1. CaGeP2 [P3m1]: PBEsol ΔHf -0.19 eV per atom
2. BVO4 [Cmmm]: TPSS (remark: doubtful: it includes the strain energy of another functional's geometry) ΔHf -1.71 eV per atom
3. Sn2GeSeTe2 [P-3m1]: r2SCAN ΔHf -0.22 eV per atom
4. Hg3S2Se [C2]: r2SCAN+D4 (remark: doubtful: it includes the strain energy of another functional's geometry) ΔHf -0.25 eV per atom
5. Sn2Au3Ni3 [Amm2]: PW91 (remark: doubtful: it includes the strain energy of another functional's geometry) ΔHf 0.05 eV per atom
6. Sn2NF4Cl [Pmmm]: PET-MAD-S 1.6 (machine-learned potential) ΔHf -1.33 eV per atom
7. AgSc2GeN4 [P-6m2]: PBEsol ΔHf -0.65 eV per atom
8. SnZrSrBaO6 [I-4]: SevenNet-l3i5 (machine-learned potential) ΔHf -2.73 eV per atom
9. Mo5W3 [C2]: PET-OMAD-S (machine-learned potential) ΔHf 0.00 eV per atom
10. SnTaSe4, sheet: PBEsol ΔHf -0.52 eV per atom
11. Ga2Cd3O5Cl2 [I4/mmm]: PBE+D3(BJ) ΔHf -1.24 eV per atom
12. MoHfS4 [Cmmm]: PET-OMAD-S (machine-learned potential) ΔHf -0.94 eV per atom